DFT (r2SCAN) run on KScSTe [Pmm2, #25] finished: calculated electronic band gap = 1.42 eV
DFT (LDA) run on SnCdSSe, 2D slab, biaxially strained in plane by -1.6% finished: calculated electronic band gap = 0.20 eV